First-principles data

Formula, Symmetry, Method, Formation energy [eV per atom]
ThMnI6, "P-31c, trigonal", r2SCAN+U, -1.2